{"formula": "polar orthorhombic (Pca21) HfO₂", "case": "(111) film, biaxial strain ε = -2%, uniform switching, oxygen passing through the cation planes via the Pbcm structure", "xc": "r2SCAN+rVV10", "V‡ per cation site [Å³]": 31.76, "computed energy band gap (at the transition state) [eV]": 5.0}
{"formula": "CH2F2 adsorbed on bare Cu(111)", "case": "coverage 1.14 per nm², intact", "xc": "r2SCAN+rVV10", "closest nonbonded contact between adsorbate F and surface Cu [angstrom]": 2.87, "largest Δr(C–F) upon adsorption [angstrom]": 0.005, "largest Δr(C–H) upon adsorption [angstrom]": 0.003}
{"formula": "the hcp Ru(0001) / 4 atomic planes of hcp Re(0001) / hcp Ru(0001) junction", "case": "listed from the bottom up, strained by up to 1.3%, close-packed rows parallel", "xc": "PBEsol + Landauer transport", "remark": "the same calculation in r2SCAN missed its lab check on sharp joins of pure metals; an idealized interface", "specific resistance [fΩ m²]": 0.439, "mean electron reflection probability [%]": 41.9, "G/A (Landauer) [×10¹⁵ S/m²]": 0.9549}
{"formula": "H₃PO₄-facilitated water attack on cluster-modeled SiCN (Si(NH₂)₃-N(CH₃)SiH₃) with Si-N bond rupture in an aqueous medium", "case": "plus 3 explicit H2O, etchant conc. 1 M, proceeding associatively", "xc": "ωB97M-V/SMD//B3LYP-D4", "remark": "this method missed its lab check; no saddle was found, so a constrained structure stands in for it", "relative electronic energy of TS1 (Si–O bond forming, separated reactants = 0) [kJ mol⁻¹]": -61.6, "electronic energy of the ninth transition state relative to the separated reactants (Si-N breaks) [kJ/mol]": -96.6}
{"formula": "bare Ta(110)", "case": "O atom (bonded to H and C, and to 2 Ta of the surface) of intact adsorbed MeOH, coverage 0.81 per nm²", "xc": "r2SCAN ΔSCF on r2SCAN+rVV10 geometries", "remark": "not checked against measurements; at best metastable, as a reacted form is lower", "core-level O 1s binding-energy shift (relative to O bonded to H and C in gaseous MeOH, after adding the adsorbate-free surface's work function) [eV]": -0.40, "initial-state part of the O 1s shift (relative to O bonded to H and C in gaseous MeOH, after adding the adsorbate-free surface's work function) [eV]": 3.65, "final-state (screening) part of the O 1s shift (relative to O bonded to H and C in gaseous MeOH, after adding the adsorbate-free surface's work function) [eV]": -4.05}
{"formula": "clean Ge(001)-(2×1) surface", "case": "reaction SiH2Cl2(g) → SiH2Cl* + Cl* (dissociative adsorption; the two halves go to facing atoms of two dimer rows) at whichever two nearby dimer atoms give the lowest path (bare Ge and bare Ge), A = 2.56 nm² per surface cell", "xc": "r2SCAN+rVV10", "remark": "this method missed its lab check on barriers; no saddle was found; the barrier from the intact adsorbed state is unknown", "activation barrier from the start of the path [eV]": 0.00}
{"formula": "F adatom overlayer on Si-terminated WSi₂(112) (tetragonal phase)", "case": "in-plane cell area 1.24 nm²", "xc": "rev-vdW-DF2", "remark": "not checked against measurements; the surface itself rearranges; may be far too high, as forms that rebuild the surface were set aside", "average formation energy per adsorbate at a coverage of 19.3 nm⁻², relative to gas-phase F₂ [eV]": -3.73, "average formation energy per adsorbate at a coverage of 23.3 nm⁻², relative to gas-phase F₂ [eV]": -3.55}
{"formula": "Br⁻ production by DEA to gas-phase CoBr(CO)₃ with Co(CO)₃ as the neutral fragment", "xc": "PBE0-D3(BJ)//ωB97X-D3(BJ)", "remark": "not checked against measurements; a ground state's spin is unsure", "E_th (thermochemical, 0 K) [eV]": -0.29}
{"formula": "encounter complex for gas-phase conversion of NbF₅ and AlH(CH₃)₂ into NbHF₄ and Al(CH₃)₂F by ligand exchange", "case": "in the singlet electronic state", "xc": "PBE0-D3(BJ)//ωB97X-D3(BJ)", "remark": "not checked against measurements", "enthalpy minus the summed enthalpies of the isolated reactants, all at 298 K [kJ mol⁻¹]": -93.4}
{"formula": "O-vacancy defect near the Hf₀.₅Zr₀.₅O₂(100) (orthorhombic)/SiO₂ (amorphous) interface", "case": "0.7 Å into the amorphous SiO2 from interface 2, at a site bonded to 1 Hf + 1 Si, Fermi level at the VBM of orthorhombic Hf0.5Zr0.5O2, against O2 molecules", "xc": "HSE06", "remark": "one site in one model; includes a wider rearrangement of the stack; probably a metastable form; not checked against measurements", "ΔH_f (q = +2) [eV]": -4.30}
{"formula": "amorphous SiO₂ surface with 4.1 OH groups per nm²", "case": "band of the O-H stretch of weakly hydrogen-bonded OH bonded to Si (one mode per cell) at the reacting site before the step O-H* + HfCl4 → O-HfCl3* + HCl, in-plane cell area of 1.5 nm²", "xc": "PBEsol", "remark": "not checked against measurements; one small patch, and a learned potential made the glass", "infrared band strength per cell for out-of-plane polarisation [km/mol]": 18}
{"formula": "Mo1 P1", "sg": "P6̄m2", "case": "free-standing wire, 1.56 nm across and running along [0001],, 42-atom Mo₂₁P₂₁ repeat unit", "xc": "PBEsol on rescaled r2SCAN geometries", "remark": "this method missed its lab check on elements' work functions", "electron work function [eV]": 4.65}